First-principles data

Formula; Method; Shortest bond from adsorbate C to surface Cu [Å]; C-C bond length within the adsorbate [Å]; C-H bond length within the adsorbate [Å]
CH2C/Cu(111); rev-vdW-DF2; 1.94; 1.35; 1.10